First-principles data

GLLB-SC run on AlGaS2Se (Cmc21, orthorhombic), -0.8% biaxial strain in the (010) plane finished: conduction-band effective mass = 0.43 m₀
r²SCAN+D3(BJ) run on AsF4 (P1) finished: conduction-band effective mass = 1.46 m₀
rVV10 run on C5H12Te4 (I-4, tetragonal) finished: conduction-band effective mass = 0.77 m₀
HLE17 run on CsGaTe2 (Ama2, orthorhombic) finished: conduction-band effective mass = 1.14 m₀